Calculated properties

According to r²SCAN+rVV10, AlTe (space group R3m, no. 160) has a mean Bader atomic volume of aluminum of 11.7 Å³ and a mean Bader atomic volume of tellurium of 47.6 Å³.